Task: estimate the r2SCAN meta-GGA result for a hydrogen substitutional on oxygen in tetragonal rutile tin dioxide (q = +1).
Answer: nearest-neighbor H–Sn distance (2 Sn atoms) 2.14 Å, distance between H and its 3rd closest Sn neighbor 2.16 Å and d(H–O) to the closest O atom 2.56 Å